α-BaZrP₂O₈ (space group C2/m, no. 12) | PBEsol | volume per atom 14.9 Å^3/atom